Nb₂PdTe₆ (niobium palladium telluride) (C2/m, no. 12) (spin-orbit: if heavy) was studied in Eliashberg theory (on r2SCAN's linear response, with PBEsol's spin-orbit correction), where its coherence length without defects in r2SCAN, with any correction for spin-orbit coupling equals 1677 nm and its product of λ and the phonons' mean square energy in r2SCAN, with any correction for spin-orbit coupling equals 93 meV².

Within Eliashberg theory (on r2SCAN's linear response, with PBEsol's spin-orbit correction), NbTe3 (Cmcm) (spin-orbit: if heavy) is found to have a coherence length without defects in r2SCAN, with any correction for spin-orbit coupling of 656 nm and a product of λ and the phonons' mean square energy in r2SCAN, with any correction for spin-orbit coupling of 99 meV².

Au4Be3 (Im-3m) (spin-orbit: if heavy) was studied in Eliashberg theory (on r2SCAN's linear response, with PBEsol's spin-orbit correction), where its coherence length without defects in r2SCAN, with any correction for spin-orbit coupling equals 155 nm, its spread of the superconducting gap over the Fermi surface in r2SCAN, with any correction for spin-orbit coupling equals 20 % and its product of λ and the phonons' mean square energy in r2SCAN, with any correction for spin-orbit coupling equals 355 meV².

ZnGa₃Ge₂Te₂ (C2, no. 5) (spin-orbit: if heavy) was studied in Eliashberg theory (on r2SCAN's linear response, with PBEsol's spin-orbit correction), where its coherence length without defects in r2SCAN, with any correction for spin-orbit coupling equals 434 nm and its product of λ and the phonons' mean square energy in r2SCAN, with any correction for spin-orbit coupling equals 142 meV².

Within Eliashberg theory (on r2SCAN's linear response, with PBEsol's spin-orbit correction), Nb₂NiTe₆ (niobium nickel telluride) (C2/m, no. 12) (spin-orbit: if heavy) is found to have a coherence length without defects in r2SCAN, with any correction for spin-orbit coupling of 317 nm and a product of λ and the phonons' mean square energy in r2SCAN, with any correction for spin-orbit coupling of 113 meV².

Within Eliashberg theory (on r2SCAN's linear response, with PBEsol's spin-orbit correction), RhTe₂ (rhodium telluride) (Pa3̄, no. 205) (spin-orbit: if heavy) is found to have a coherence length without defects in r2SCAN, with any correction for spin-orbit coupling of 90 nm, a spread of the superconducting gap over the Fermi surface in r2SCAN, with any correction for spin-orbit coupling of 87 % and a product of λ and the phonons' mean square energy in r2SCAN, with any correction for spin-orbit coupling of 141 meV².

intermetallic Ca₂AuIn₈ (P4/mmm, no. 123) was studied in Eliashberg theory (on r2SCAN's linear response, with PBEsol's spin-orbit correction), where its coherence length without defects in r2SCAN, with any correction for spin-orbit coupling equals 381 nm, its product of λ and the phonons' mean square energy in r2SCAN, with any correction for spin-orbit coupling equals 68 meV² and its logarithmic mean energy of the phonons that couple in r2SCAN, with any correction for spin-orbit coupling equals 7.1 meV.

Within Eliashberg theory (on r2SCAN's linear response, with PBEsol's spin-orbit correction), CoGaTe3 (P-3m1) (spin-orbit: if heavy) is found to have a coherence length without defects in r2SCAN, with any correction for spin-orbit coupling of 2457 nm and a product of λ and the phonons' mean square energy in r2SCAN, with any correction for spin-orbit coupling of 92 meV².

Within Eliashberg theory (on r2SCAN's linear response, with PBEsol's spin-orbit correction), intermetallic Tl₂Pb (P3̄m1, no. 164) (spin-orbit: if heavy) is found to have a coherence length without defects in r2SCAN, with any correction for spin-orbit coupling of 146 nm, a spread of the superconducting gap over the Fermi surface in r2SCAN, with any correction for spin-orbit coupling of 44 % and a product of λ and the phonons' mean square energy in r2SCAN, with any correction for spin-orbit coupling of 27 meV².

Zr₂AsTe₂ (R3̄m, no. 166) (spin-orbit: if heavy) was studied in Eliashberg theory (on r2SCAN's linear response, with PBEsol's spin-orbit correction), where its coherence length without defects in r2SCAN, with any correction for spin-orbit coupling equals 2853 nm and its product of λ and the phonons' mean square energy in r2SCAN, with any correction for spin-orbit coupling equals 115 meV².

Within Eliashberg theory (on r2SCAN's linear response, with PBEsol's spin-orbit correction), intermetallic RhBi₃ (Pnma, no. 62) is found to have a coherence length without defects in r2SCAN, with any correction for spin-orbit coupling of 115 nm, a product of λ and the phonons' mean square energy in r2SCAN, with any correction for spin-orbit coupling of 68 meV² and a logarithmic mean energy of the phonons that couple in r2SCAN, with any correction for spin-orbit coupling of 6.9 meV.

Within Eliashberg theory (on r2SCAN's linear response, with PBEsol's spin-orbit correction), intermetallic ThSn₄ (P4/mmm, no. 123) (spin-orbit: if heavy) is found to have a coherence length without defects in r2SCAN, with any correction for spin-orbit coupling of 102 nm, a spread of the superconducting gap over the Fermi surface in r2SCAN, with any correction for spin-orbit coupling of 41 % and a product of λ and the phonons' mean square energy of 78 meV².

Within Eliashberg theory (on r2SCAN's linear response, with PBEsol's spin-orbit correction), TaWN (tantalum tungsten nitride) (P4/nmm, no. 129) is found to have a coherence length without defects in r2SCAN, with any correction for spin-orbit coupling of 1580 nm, a product of λ and the phonons' mean square energy in r2SCAN, with any correction for spin-orbit coupling of 366 meV² and a logarithmic mean energy of the phonons that couple in r2SCAN, with any correction for spin-orbit coupling of 20.8 meV.

Within Eliashberg theory (on r2SCAN's linear response, with PBEsol's spin-orbit correction), intermetallic LuZrCdTl₅ (P4/mmm, no. 123) (spin-orbit: if heavy) is found to have a coherence length without defects in r2SCAN, with any correction for spin-orbit coupling of 473 nm and a product of λ and the phonons' mean square energy of 51 meV².

intermetallic V₃W (R3̄m, no. 166) (spin-orbit: if heavy) was studied in Eliashberg theory (on r2SCAN's linear response, with PBEsol's spin-orbit correction), where its coherence length without defects in r2SCAN, with any correction for spin-orbit coupling equals 28 nm, its spread of the superconducting gap over the Fermi surface in r2SCAN, with any correction for spin-orbit coupling equals 23 % and its product of λ and the phonons' mean square energy in r2SCAN, with any correction for spin-orbit coupling equals 486 meV².

TaWB₂ (tantalum tungsten boride) (I4₁md, no. 109) (spin-orbit: if heavy) was studied in Eliashberg theory (on r2SCAN's linear response, with PBEsol's spin-orbit correction), where its coherence length without defects in r2SCAN, with any correction for spin-orbit coupling equals 407 nm and its product of λ and the phonons' mean square energy in r2SCAN, with any correction for spin-orbit coupling equals 749 meV².

Within Eliashberg theory (on r2SCAN's linear response, with PBEsol's spin-orbit correction), W2N (P63/mmc) is found to have a coherence length without defects in r2SCAN, with any correction for spin-orbit coupling of 330 nm, a product of λ and the phonons' mean square energy in r2SCAN, with any correction for spin-orbit coupling of 454 meV² and a logarithmic mean energy of the phonons that couple in r2SCAN, with any correction for spin-orbit coupling of 22.3 meV.

Ir₆Zn₂B (iridium zinc boride) (Fm3̄m, no. 225) (spin-orbit: if heavy) was studied in Eliashberg theory (on r2SCAN's linear response, with PBEsol's spin-orbit correction), where its coherence length without defects in r2SCAN, with any correction for spin-orbit coupling equals 31 nm, its spread of the superconducting gap over the Fermi surface in r2SCAN, with any correction for spin-orbit coupling equals 43 % and its product of λ and the phonons' mean square energy in r2SCAN, with any correction for spin-orbit coupling equals 388 meV².

Within Eliashberg theory (on r2SCAN's linear response, with PBEsol's spin-orbit correction), Hf₃TiN₄ (hafnium titanium nitride) (R3̄m, no. 166) (spin-orbit: if heavy) is found to have a coherence length without defects in r2SCAN, with any correction for spin-orbit coupling of 47 nm, a spread of the superconducting gap over the Fermi surface in r2SCAN, with any correction for spin-orbit coupling of 39 % and a product of λ and the phonons' mean square energy in r2SCAN, with any correction for spin-orbit coupling of 1108 meV².

Within Eliashberg theory (on r2SCAN's linear response, with PBEsol's spin-orbit correction), In2SnTe3 (Immm) (spin-orbit: if heavy) is found to have a coherence length without defects in r2SCAN, with any correction for spin-orbit coupling of 78 nm, a spread of the superconducting gap over the Fermi surface in r2SCAN, with any correction for spin-orbit coupling of 18 % and a product of λ and the phonons' mean square energy in r2SCAN, with any correction for spin-orbit coupling of 82 meV².

Within Eliashberg theory (on r2SCAN's linear response, with PBEsol's spin-orbit correction), Sr₂GaIrAsO₃ (P4/nmm, no. 129) (spin-orbit: if heavy) is found to have a coherence length without defects in r2SCAN, with any correction for spin-orbit coupling of 77 nm, a spread of the superconducting gap over the Fermi surface in r2SCAN, with any correction for spin-orbit coupling of 28 % and a product of λ and the phonons' mean square energy in r2SCAN, with any correction for spin-orbit coupling of 210 meV².

La₄OsCI₂ (P3̄m1, no. 164) (spin-orbit: if heavy) was studied in Eliashberg theory (on r2SCAN's linear response, with PBEsol's spin-orbit correction), where its coherence length without defects in r2SCAN, with any correction for spin-orbit coupling equals 219 nm and its product of λ and the phonons' mean square energy equals 149 meV².

intermetallic Ta₃Nb₃Sn₂ (Amm2, no. 38) was studied in Eliashberg theory (on r2SCAN's linear response, with PBEsol's spin-orbit correction), where its coherence length without defects in r2SCAN, with any correction for spin-orbit coupling equals 96 nm, its product of λ and the phonons' mean square energy in r2SCAN, with any correction for spin-orbit coupling equals 146 meV² and its logarithmic mean energy of the phonons that couple equals 12.3 meV.

Within Eliashberg theory (on r2SCAN's linear response, with PBEsol's spin-orbit correction), NaSnTe2 (R-3m) (spin-orbit: if heavy) is found to have a coherence length without defects in r2SCAN, with any correction for spin-orbit coupling of 261 nm and a product of λ and the phonons' mean square energy in r2SCAN, with any correction for spin-orbit coupling of 49 meV².